{"formula": "ReTe2", "sg": "P-1", "case": "sheet, 1 layer", "xc": "HSE06+D3", "computed direct gap Eg,dir [eV]": 1.715, "hole conductivity effective mass (directional harmonic mean) [m0]": 0.965}